Calculated properties

1. 4H-SiC, silicon-arsenic pair (Si_C–As_Si), 4H polytype, charge 0, spin 1/2, on the hexagonal site of C and the quasi-cubic site of Si, about Cs symmetry, nucleus: C with 4 Si at 1.87 to 1.90 Å, 3.38 Å from the atom with the most spin: HSE06 (remark: this charge is never the stable one) ¹³C hyperfine tensor eigenvalue with the smallest absolute value 29.2 MHz, intermediate-magnitude principal value of the ¹³C hyperfine tensor 29.2 MHz, principal ¹³C hyperfine coupling constant of largest magnitude 30.5 MHz, core polarisation term of the ¹³C isotropic HFCC 0.47 MHz